We ran CCSD(T)//ωB97X-D3(BJ) on electron-impact ion-pair formation from gas-phase Zn(O2CH)2 yielding Zn(O2CH)⁺ and O2CH⁻ (remark: not checked against measurements) and found that its thermochemical threshold energy at 0 K is 9.46 eV.
We ran PBE0-D3(BJ)//ωB97X-D3(BJ) on the gas-phase dissociative electron attachment e⁻ + Mo(O2CH) → Mo + O2CH⁻ (remark: not checked against measurements) and found that its thermochemical threshold energy at 0 K is 0.17 eV.
We ran r2SCAN-D4//ωB97X-D3(BJ) on the gas-phase dissociative electron attachment e⁻ + GaBrI → GaI⁻ + Br (remark: not checked against measurements) and found that its thermochemical threshold energy at 0 K is 1.30 eV.
When dissociative electron attachment to gas-phase AuBr2 yielding Br⁻ and AuBr is calculated with B2GP-PLYP-D3(BJ)//ωB97X-D3(BJ) (remark: not checked against measurements; includes a large, rough spin-orbit shift), the thermochemical threshold energy at 0 K is -1.04 eV.
We ran PBE0-D3(BJ)//ωB97X-D3(BJ) on the gas-phase dissociative ionization e⁻ + PH → P + H⁺ + 2 e⁻ (remark: not checked against measurements) and found that its thermochemical threshold energy at 0 K is 16.70 eV.
When the gas-phase DEA reaction CH2SH + e⁻ → H2CS⁻ + H (parent molecule: sulfanylmethyl radical) is calculated with CCSD(T)//ωB97X-D3(BJ) (remark: not checked against measurements), the thermochemical threshold energy at 0 K is 1.35 eV.
We ran ωB97M-V//ωB97X-D3(BJ) on the gas-phase dissociative electron attachment e⁻ + ZnEtPh → ZnPh⁻ + C2H5 (remark: not checked against measurements) and found that its thermochemical threshold energy at 0 K is 1.70 eV.
When the gas-phase dissociative ionization e⁻ + ZnMe(SiH3) → ZnMe⁺ + SiH3 + 2 e⁻ is calculated with r2SCAN-D4//ωB97X-D3(BJ) (remark: not checked against measurements), the thermochemical threshold energy at 0 K is 10.26 eV.
We ran PBE0-D3(BJ)//ωB97X-D3(BJ) on the gas-phase ion-pair formation e⁻ + Ta(OH)4 → Ta(OH)3⁺ + OH⁻ + e⁻ (remark: not checked against measurements) and found that its thermochemical threshold energy at 0 K is 9.05 eV.
We ran r2SCAN-D4//ωB97X-D3(BJ) on the gas-phase dissociative electron attachment e⁻ + BMe(OMe)2 → BMe(OMe)⁻ + OCH3 (remark: not checked against measurements) and found that its thermochemical threshold energy at 0 K is 5.41 eV.
We ran r2SCAN-D4//ωB97X-D3(BJ) on the gas-phase dissociative electron attachment e⁻ + SeMe(vinyl) → Se(vinyl) + CH3⁻ (remark: not checked against measurements) and found that its thermochemical threshold energy at 0 K is 2.52 eV.
We ran PBE0-D3(BJ)//ωB97X-D3(BJ) on the gas-phase dissociative electron attachment e⁻ + Rh(EtCp)(CO)2 → Rh(CO)2⁻ + EtCp (remark: not checked against measurements) and found that its thermochemical threshold energy at 0 K is 1.66 eV.
When the gas-phase dissociative ionization e⁻ + GeH(OMe)2 → GeH(OMe) + OCH3⁺ (rearranged) + 2 e⁻ is calculated with CCSD(T)//ωB97X-D3(BJ) (remark: not checked against measurements), the thermochemical threshold energy at 0 K is 9.32 eV.
We ran r2SCAN-D4//ωB97X-D3(BJ) on the gas-phase ion-pair formation e⁻ + GaMe2Ph → GaMe2⁺ + Ph⁻ + e⁻ (remark: not checked against measurements) and found that its thermochemical threshold energy at 0 K is 8.61 eV.
We ran ωB97M-V//ωB97X-D3(BJ) on dissociative electron ionisation of an isolated H2NCH2CH2NH2 molecule giving neutral NH2CHCH2NH2, H⁺ and 2 outgoing electrons (parent molecule: ethylenediamine) and found that its thermochemical threshold energy at 0 K is 17.26 eV.
We ran B2GP-PLYP-D3(BJ)//ωB97X-D3(BJ) on dissociative electron attachment to gas-phase SiBr2I yielding I⁻ and SiBr2 (remark: not checked against measurements) and found that its thermochemical threshold energy at 0 K is -1.41 eV.